Simulation summary

HSE06 predicts that a neutral O-site vacancy (V_O) (site 2 of 3) in beta-nickel pyrophosphate (33 atoms/cell) (remark: not the ground state) has a mean outward shift of the defect site's first shell of neighbours of -0.181 Å and a largest shift of a host atom of 0.189 Å.
r²SCAN gives a neutral Sc-site vacancy (V_Sc) in GaCoSc2 (P4/mmm, tetragonal) (32 atoms/cell) a mean outward shift of the defect site's first shell of neighbours of -0.072 Å and a largest shift of a host atom of 0.438 Å.
r²SCAN predicts that a neutral Ga-site vacancy (V_Ga) (site 3 of 3) in Al5Ga3P8 (R3m, rhombohedral) (48 atoms/cell) has a mean outward shift of the defect site's first shell of neighbours of -0.076 Å and a largest shift of a host atom of 0.122 Å.
r²SCAN gives a neutral Fe-site vacancy (V_Fe) (site 1 of 4) in PdFe15 (Pm-3m, cubic) (32 atoms/cell) a mean outward shift of the defect site's first shell of neighbours of -0.129 Å and a largest shift of a host atom of 0.129 Å.
r²SCAN predicts that a neutral Sc vacancy (site 3 of 3) in Y4Sc3InN8 (R3m) (48-atom cell) has a mean outward shift of the defect site's first shell of neighbours of 0.178 Å and a largest shift of a host atom of 0.185 Å.
r²SCAN gives neutral antisite Mg on the Ge sublattice (Mg_Ge) in MgYbGe (Pnma, orthorhombic) (24 atoms/cell) a mean outward shift of the defect site's first shell of neighbours of 0.073 Å and a largest shift of a host atom of 0.090 Å.
r²SCAN gives a neutral C-site vacancy (V_C) in NiCa2C2 (P-3m1, trigonal) (30 atoms/cell) a mean outward shift of the defect site's first shell of neighbours of -0.774 Å and a largest shift of a host atom of 0.926 Å.
r²SCAN gives neutral antisite La on the Os sublattice (La_Os) in Os2LaB2 (Fddd, orthorhombic) (30 atoms/cell) a mean outward shift of the defect site's first shell of neighbours of 0.346 Å and a largest shift of a host atom of 0.781 Å.
r²SCAN predicts that a neutral W vacancy (next to 6 Nb and 2 W) in Nb3W5 (Im-3m) (32-atom cell) has a mean outward shift of the defect site's first shell of neighbours of -0.056 Å and a largest shift of a host atom of 0.071 Å.
r²SCAN predicts that a neutral Ga-site vacancy (V_Ga) (6-fold site) in Ga5CuO8 (F-43m, cubic) (28 atoms/cell) has a mean outward shift of the defect site's first shell of neighbours of 0.180 Å and a largest shift of a host atom of 0.272 Å.
PBEsol gives a neutral Ti-on-V antisite in Ti5VAlC3 (R3m) (40-atom cell) a mean outward shift of the defect site's first shell of neighbours of 0.025 Å and a largest shift of a host atom of 0.227 Å.
r²SCAN predicts that neutral antisite Zr on the Ti sublattice (Zr_Ti) in AlTiZrSc (P4/nmm, tetragonal) (32 atoms/cell) has a mean outward shift of the defect site's first shell of neighbours of 0.045 Å and a largest shift of a host atom of 0.061 Å.
r²SCAN gives a neutral Sb vacancy in PdSbSe (P213) (24-atom cell) a mean outward shift of the defect site's first shell of neighbours of 0.038 Å and a largest shift of a host atom of 0.071 Å.
r²SCAN predicts that a neutral Cu-site vacancy (V_Cu) (4-fold site) in Cu4LaCa2Si4 (Immm, orthorhombic) (33 atoms/cell) has a mean outward shift of the defect site's first shell of neighbours of 0.001 Å and a largest shift of a host atom of 0.094 Å.
r²SCAN gives a neutral Pd-site vacancy (V_Pd) in Pd2Pt9Sb (P4/mmm, tetragonal) (24 atoms/cell) a mean outward shift of the defect site's first shell of neighbours of -0.051 Å and a largest shift of a host atom of 0.082 Å.
r²SCAN predicts that neutral antisite Sb on the P sublattice (Sb_P) (site 3 of 3) in In6P3As2Sb (P1, triclinic) (36 atoms/cell) has a mean outward shift of the defect site's first shell of neighbours of 0.201 Å and a largest shift of a host atom of 0.207 Å.